MgZn3Se4 in P-43m, Hf on Zn's site, an ordered alloy | r2SCAN with HSE06 band edges (remark: such peaks were too low in GaN) | emission peak if radiative (hole capture at charge +1): 1.57 eV
Al4Sb3As in P-43m, Au on Al's site, an ordered alloy | r2SCAN+rVV10 with HSE06 band edges (remark: such peaks were too low in GaN) | emission peak if radiative (electron capture at charge 0): 0.75 eV
ordered Ga0.125Al0.875N in Cm, Al-site Sr, an ordered alloy, on the 2a site with 4 N neighbours at a mean 1.90 Å | r2SCAN with HSE06 band edges + a polaron self-interaction correction (remark: such peaks were too low in GaN; this method missed its lab check on levels) | emission peak if radiative (electron capture at charge 0): 2.80 eV
α-molybdenum ditelluride, Mo-site K | r2SCAN+rVV10 with HSE06 band edges (remark: such peaks were too low in GaN) | emission peak if radiative (hole capture at charge -2): 0.66 eV
cubic Sc2O3 in Ia-3, Li on Sc's site, on the 8a site with 6 O neighbours at a mean 2.12 Å | r2SCAN with HSE06 band edges + a polaron self-interaction correction (remark: such peaks were too low in GaN) | emission peak if radiative (electron capture at charge -1): 3.25 eV
ordered Ga0.5Al0.5Sb in P-4m2, Al-site Hf, an ordered alloy | r2SCAN+rVV10 with HSE06 band edges (remark: such peaks were too low in GaN; this method missed its lab check on levels) | emission peak if radiative (hole capture at charge 0): 0.78 eV
trigonal yttrium oxyfluoride, Y-site K | r2SCAN with HSE06 band edges (remark: such peaks were too low in GaN) | emission peak if radiative (electron capture at charge -1): 3.85 eV
2H-molybdenum diselenide in P63/mmc, Cr interstitial | r2SCAN+rVV10 with HSE06 band edges (remark: a lower state may be missing; a charge may not be stable; such peaks were too low in GaN) | emission peak if radiative (electron capture at charge +2): 1.16 eV
InAlP2 in P-4m2, Mn on In's site | r2SCAN with HSE06 band edges (remark: such peaks were too low in GaN; this method missed its lab check on levels) | emission peak if radiative (electron capture at charge 0): 1.34 eV
YAl3N4 in Cm, Al-site K, an ordered alloy, on the 2a site with 4 N neighbours at a mean 1.95 Å | r2SCAN with HSE06 band edges + a polaron self-interaction correction (remark: such peaks were too low in GaN) | emission peak if radiative (electron capture at charge -1): 1.49 eV
rutile germanium oxide, Ti interstitial | r2SCAN with HSE06 band edges (remark: a lower state may be missing; an unsure finite-size correction; such peaks were too low in GaN) | emission peak if radiative (hole capture at charge +2): 0.87 eV
Al7BN8 in Cm, Al-site Re, an ordered alloy, on the 4b site with 4 N neighbours at a mean 1.90 Å | r2SCAN with HSE06 band edges (remark: such peaks were too low in GaN) | emission peak if radiative (electron capture at charge +2): 1.92 eV
HfSiO4 in I41/amd, interstitial Ti | r2SCAN with HSE06 band edges (remark: a lower state may be missing; an unsure finite-size correction; such peaks were too low in GaN) | emission peak if radiative (electron capture at charge +3): 2.92 eV
InAl3P4 in P-43m, Mo on In's site, an ordered alloy | r2SCAN with HSE06 band edges (remark: such peaks were too low in GaN) | emission peak if radiative (hole capture at charge 0): 1.29 eV
normal spinel magnesium aluminum oxide, Mg-site P | r2SCAN with HSE06 band edges (remark: such peaks were too low in GaN) | emission peak if radiative (hole capture at charge 0): 2.83 eV
ZrSiO4 in I41/amd, Re on Zr's site | r2SCAN with HSE06 band edges (remark: such peaks were too low in GaN) | emission peak if radiative (electron capture at charge +1): 1.73 eV
ordered ZnSe0.25S0.75 in P-43m, Zn-site K, an ordered alloy | r2SCAN with HSE06 band edges + a polaron self-interaction correction (remark: such peaks were too low in GaN; this method missed its lab check on levels) | emission peak if radiative (electron capture at charge 0): 1.83 eV
ordered Mg0.5Zn0.5Se in P-4m2, Zn-site Rh, an ordered alloy | r2SCAN+rVV10 with HSE06 band edges (remark: such peaks were too low in GaN) | emission peak if radiative (electron capture at charge +1): 1.82 eV
rhombohedral LaAlO3 in R-3c, interstitial As | r2SCAN with HSE06 band edges (remark: a lower state may be missing; such peaks were too low in GaN) | emission peak if radiative (electron capture at charge +3): 1.15 eV
luzonite Ga3AlAs4 in P-43m, interstitial Ta, an ordered alloy | r2SCAN with HSE06 band edges (remark: a lower state may be missing; such peaks were too low in GaN) | emission peak if radiative (hole capture at charge +1): 0.67 eV
anosovite-type tantalum(V) nitride, Ta-site Gd, on the 4c site with 6 N neighbours at a mean 2.08 Å | r2SCAN with HSE06 band edges (remark: such peaks were too low in GaN) | emission peak if radiative (electron capture at charge +2): 0.80 eV
HfZrO4 in P-1, interstitial K, an ordered alloy | r2SCAN with HSE06 band edges (remark: a lower state may be missing; such peaks were too low in GaN) | emission peak if radiative (hole capture at charge 0): 4.07 eV
paratellurite (tellurium dioxide), Te-site Mn | r2SCAN with HSE06 band edges (remark: such peaks were too low in GaN; this method missed its lab check on levels) | emission peak if radiative (hole capture at charge -2): 1.41 eV
inverse spinel zinc orthostannate in P4122, Zn-site As, on the 4a site with 6 O neighbours at a mean 2.13 Å | r2SCAN with HSE06 band edges (remark: such peaks were too low in GaN) | emission peak if radiative (hole capture at charge +1): 0.79 eV